Calculated properties

[r2SCAN+rVV10] ordered Mg0.75Cd0.25Te (P-43m, #215), Gd replacing Cd, an ordered alloy: net atomic charge of Gd from Bader analysis, defect charge state +1 = 1.76 e